Simulation summary

## alpha-cristobalite SiO2 (101) surface carrying 4.9 × 10¹⁴ single silanols/cm², band of the bend of CH bonded to two C and Ru (mixed with the C-C stretch of CH bonded to two C and Ru; the 3rd highest in wavenumber of 6 such; 2 modes per cell) at the reacting site after the step O-H* + RuCpEt(CO)2 → O-Ru(C5H5)(CO)2* + C2H6, 1.6 nm² cell
r2SCAN+rVV10 results
remark: the product may have lower forms
share of the named motion in the band: 71 %

## amorphous HfO2 with 6.7 OH per nm², band of the antisymmetric Hf-O stretch of OH bonded to two Hf (mixed with the Hf-O stretch of O bonded to two Hf; the lower in wavenumber of 2 such; 2 modes per cell) at the reacting site after the step O-HfCl3* + H2O → O-HfCl2(OH)* + HCl (earlier: HfCl4 binds at O-H and loses Cl as HCl), 1.2 nm² cell
r2SCAN+rVV10 results
remark: one small patch, and a learned potential made the glass; the product may have lower forms; less sure, as it couples to atoms that were held
share of the named motion in the band: 55 %

## clean Mo(110), band of the in-plane vibration of H bonded to three Mo (mixed with the up-and-down vibration of H bonded to three Mo; the higher in wavenumber of 2 such; one mode per cell) at the reacting site before the step OMe* + H* → MeOH (earlier: MeOH dissociates at a bond to H), 1.1 nm² cell
r2SCAN+rVV10 results
share of the named motion in the band: 67 %